DFT (r2SCAN) gives the point defect Mn_Fe in Sr3HfFe2O9 (P-3m1, No. 164) (sublattice concentration 1/6) (remark: doubtful: the cells may differ in a second way, such as a distortion that only some of them made, so their differences needn't come from the stated change) a largest local magnetic moment (spin contribution) of 3.594 μ_B. hybrid DFT (HSE06) gives the point defect Ga_Pd in PdSnSe3 (C2/m, No. 12) (sublattice concentration 1/6) a calculated gap between the highest occupied and lowest unoccupied levels of 0.487 eV, a net spin magnetization integrated over the cell of 1 μ_B and a largest local magnetic moment (spin contribution) of 0.220 μ_B.